r²SCAN gives orthorhombic Mg2Cd2ZnS5 (Imm2) a hole mass (harmonic mean over directions) of 0.598 m_e.

r2SCAN+SOC gives Mg2Zn3Se4Te (R3m) a hole mass (harmonic mean over directions) of 0.433 m_e.

MS-B86bl gives monoclinic Ga3SiCP3 (Pm) a hole mass (harmonic mean over directions) of 0.330 m_e.

GGA-PBEsol gives ScIn4N5 (I4/m) a hole mass (harmonic mean over directions) of 0.536 m_e, a shear modulus (Hill average) of 103.8 GPa, a Young's modulus (Hill average) of 262.1 GPa, an elastic constant C11 of 310.1 GPa and an elastic constant C12 of 120.5 GPa.

GGA-PBEsol predicts that a two-dimensional structure of rhombohedral Nb2Mo2O11 (R-3m) (2-layer stack) (remark: doubtful) has a hole mass (harmonic mean over directions) of 1.481 m_e.

optPBE-vdW gives rhombohedral Ca4NiS6 (R-3c) a hole mass (harmonic mean over directions) of 0.616 m_e.

vdW-DF-cx gives trigonal CsLaSnF6 (P321) (remark: doubtful) a hole mass (harmonic mean over directions) of 2.977 m_e.

LDA predicts that Ti2Ni2AlBi (I-42d) (remark: doubtful) has a hole mass (harmonic mean over directions) of 1.254 m_e.

r2SCAN+D4 predicts that monoclinic SrBiO2Cl (P21/m) has a hole mass (harmonic mean over directions) of 1.627 m_e.

r²SCAN gives monoclinic Cs4Te5Se (Cm) a hole mass (harmonic mean over directions) of 2.182 m_e and an energy of mixing from Cs2Te3 and Cs2Se3 in the Cmc21 structure of 23.71 meV/atom.

GGA-PBEsol predicts that AlSbO4 (Pnc2) has a hole mass (harmonic mean over directions) of 2.097 m_e.

rVV10 gives Hf3S4Se2 (P31m) a hole mass (harmonic mean over directions) of 0.634 m_e, a shear modulus (Hill average) of 24.32 GPa, a Young's modulus (Hill average) of 60.08 GPa, an elastic constant C11 of 128.2 GPa and an elastic constant C12 of 25.89 GPa.

LAK predicts that cubic perovskite CsCdBr3 (remark: doubtful) has a hole mass (harmonic mean over directions) of 1.289 m_e.

LDA gives monoclinic AlGa3S4I4 (Cm) a hole mass (harmonic mean over directions) of 0.791 m_e.

GGA-PBEsol predicts that triclinic MgZn3Bi2Sb2N8 (P1) (remark: doubtful) has a hole mass (harmonic mean over directions) of 0.969 m_e.

SOGGA11 predicts that trigonal BeSe (P-3m1) has a hole mass (harmonic mean over directions) of 0.487 m_e.